{"compound": "single-layer ZrOI₂ with the NbOI₂-type structure", "system": "nonpolar reference, at the polar phase's lattice", "method": "PBEsol", "remark": "not checked against measurements; it has no polar well", "energy relative to the polar form [meV per 8-atom cell]": 0.0}
{"compound": "monolayer of NbOI₂-structured NbOClBr with its Cl above and its Br below", "system": "nonpolar reference, fully relaxed", "method": "r²SCAN+rVV10", "remark": "not checked against measurements", "energy relative to the polar form [meV per 8-atom cell]": 16.09}
{"compound": "an NbOI2-type monolayer of HfOCl2", "system": "in a form with no polar shift, on the polar form's lattice", "method": "r²SCAN+rVV10", "remark": "not checked against measurements; it has no polar well", "energy relative to the polar form [meV per 8-atom cell]": 0.0}
{"compound": "single-layer TiOBr₂ with the NbOI₂-type structure", "system": "nonpolar reference, fully relaxed", "method": "r²SCAN+rVV10", "remark": "not checked against measurements", "energy relative to the polar form [meV per 8-atom cell]": 94.45}